{"compound": "hexagonal PdPtP", "space_group": "P-62m", "method": "DFT-PBE", "N(E) within ~0.2 eV of EF [states/eV per atom]": 0.602}
{"compound": "Si5C4Ge", "space_group": "P3m1", "system": "at 12 GPa", "method": "DFT-r2SCAN", "N(E) within ~0.2 eV of EF [states/eV per atom]": 0.165}
{"compound": "RuRh", "space_group": "C2", "system": "+1% biaxial strain in the (010) plane, other dimensions held", "method": "DFT (LDA)", "N(E) within ~0.2 eV of EF [states/eV per atom]": 1.007}
{"compound": "tetragonal Re2HgGa", "space_group": "P4/mmm", "method": "DFT-PBEsol", "N(E) within ~0.2 eV of EF [states/eV per atom]": 0.902, "average Fermi velocity [10⁵ m/s]": 4.726}
{"compound": "tetragonal BaCaNb2O6", "space_group": "P4/mmm", "system": "uniaxial strain ε = +1.5% along [100]", "method": "AM05", "N(E) within ~0.2 eV of EF [states/eV per atom]": 0.241}
{"compound": "CaF2-type cobalt disilicide", "system": "(110) biaxial strain, ε = -2.25%", "method": "revPBE", "N(E) within ~0.2 eV of EF [states/eV per atom]": 0.352, "average Fermi velocity [10⁵ m/s]": 7.187, "E(ε) − E(0) [meV atom⁻¹]": 13.70, "average in-plane stress (tensile positive) [GPa]": -7.704}
{"compound": "rhombohedral Nb3Mn3Al2", "space_group": "R3m", "method": "rSCAN", "N(E) within ~0.2 eV of EF [states/eV per atom]": 0.667, "electron spin polarization in an energy window around EF [%]": 16.78, "maximum local spin moment [μ_B]": 2.929}
{"compound": "tetragonal AuZn2", "space_group": "I4/mmm", "system": "uniaxial strain ε = +2.25% along [110]", "method": "DFT-PBE", "N(E) within ~0.2 eV of EF [states/eV per atom]": 0.268, "average Fermi velocity [10⁵ m/s]": 11.92}